Simulation summary

Formula & Symmetry & Theory & Shear modulus (Hill average) [GPa] & Young's modulus (Hill average) [GPa] & Elastic constant C11 [GPa] & Elastic constant C12 [GPa] & Elastic constant C13 [GPa] & Elastic constant C33 [GPa] \\
\hline
tetragonal Fe5BGe2 & I4/mcm & PET-OMat-S (machine-learned potential) & 61.68 & 159.5 & 237.7 & 114.1 & 59.56 & 221.4 \\